monoclinic strontium zinc tungstate, -0.75% uniaxial strain along [010] by optB88-vdW (remark: doubtful) => mean electron effective mass 2.01 m_e
ScAlO3 (scandium aluminate) (C2/m, No. 12) by DFT-PBEsol => mean electron effective mass 1.31 m_e
Zn3S2Se (I-4m2), -1.5% biaxial strain in the (001) plane, other dimensions held by DFT-PBEsol => mean electron effective mass 0.15 m_e
SnSi3O8 (C2), -1% biaxial strain in the (001) plane by DFT-PBE => mean electron effective mass 0.79 m_e
InGaAl4N6 (P3m1, No. 156), +2.4% biaxial strain in the (11-20) plane by DFT-PBEsol => mean electron effective mass 0.26 m_e
GaIn2BN4 (Pm) by vdW-DF-cx => mean electron effective mass 0.10 m_e
ordered Ta0.25Nb0.75N (Pmm2, No. 25), -1.5% uniaxial strain along [010] by SCAN (remark: doubtful) => mean electron effective mass 0.48 m_e
ScCu3In2O6 (C2/m), +1.6% biaxial strain in the (001) plane, other dimensions held by WC => mean electron effective mass 0.60 m_e
rock-salt potassium fluoride, at 2.5 GPa by DFT-PBE => mean electron effective mass 0.54 m_e
TiO2 (titanium dioxide) (Fd-3m, No. 227), +1.2% biaxial strain in the (001) plane by DFT-PBEsol => mean electron effective mass 0.93 m_e; vs observed: unstrained TiO2 (anatase, I41/amd): electron mass 1 m_e (smallest effective mass, slightly oxygen-deficient)
In4GaP5 (Imm2) by DFT-PBEsol => mean electron effective mass 0.06 m_e
CsKGe2Br6 (Pm, No. 6), -1% uniaxial strain along [100] by DFT-PBEsol => mean electron effective mass 0.52 m_e
MgTiO3 (magnesium titanate) (P4mm, No. 99), at 5 GPa by DFT (LDA) (remark: doubtful) => mean electron effective mass 0.78 m_e
hexagonal cadmium sulfide by DFT (LDA) => mean electron effective mass 0.11 m_e; vs observed: electron mass 0.2 m_e (0 K)
Ca3PbF8 (P4/mmm, No. 123), +5.4% shear strain between [110] and [001] by DFT-r2SCAN => mean electron effective mass 1.29 m_e
SnSi2O6 (C2, No. 5) by PBE+SOC => mean electron effective mass 0.61 m_e
B6N5As (R32, No. 155) by DFT (LDA) (remark: doubtful) => mean electron effective mass 0.71 m_e
phenacite-type germanium nitride, +1.5% biaxial strain in the (0001) plane by DFT-PBEsol => mean electron effective mass 0.22 m_e
Cu3In2AlO6 (C2/m, No. 12), +2% biaxial strain in the (001) plane by DFT-PBE => mean electron effective mass 0.50 m_e
realgar (AsS) (P21/c), +5.4% shear strain between [010] and [001] by r2SCAN+D3(BJ) => mean electron effective mass 0.82 m_e
ordered Mo0.75W0.25Se2 (Pmm2, No. 25), +1.5% biaxial strain in the (010) plane, other dimensions held by GFN1-xTB (tight binding) => mean electron effective mass 0.99 m_e
ordered Zr0.75Ti0.25O2 (Amm2, No. 38), -1.5% uniaxial strain along [100] by DFT-PBE (remark: doubtful) => mean electron effective mass 2.53 m_e
Tl12NFBr8 (P4/m) by DFT-PBE => mean electron effective mass 0.37 m_e
Li7TaO6 (R3, No. 146), +0.5% biaxial strain in the (0001) plane by DFT-PBEsol (remark: doubtful: the differences between the cells may be largely numerical noise or rounding) => mean electron effective mass 2.40 m_e
Cu2ZnTiS4 (I-42m) by DFT-r2SCAN => mean electron effective mass 1.14 m_e
In5AlP6 (Cm) by r2SCAN+D3(BJ) => mean electron effective mass 0.10 m_e
B3NP2 (Imm2, No. 44) by GFN1-xTB (tight binding) => mean electron effective mass 1.14 m_e
RbPbI2Br (P4/mmm, No. 123) by DFT (LDA) => mean electron effective mass 0.14 m_e
ScInAlN3 (Cm, No. 8) by RPBE => mean electron effective mass 0.32 m_e
SnGeSi2O8 (Pmmm, No. 47) by DFT-PBEsol => mean electron effective mass 0.29 m_e
Ag2PbGeSe4 (I-4, No. 82), +2% uniaxial strain along [110] by DFT-PBE (remark: doubtful) => mean electron effective mass 0.44 m_e
ScYN2 (P3m1, No. 156) by DFT-PBE => mean electron effective mass 0.73 m_e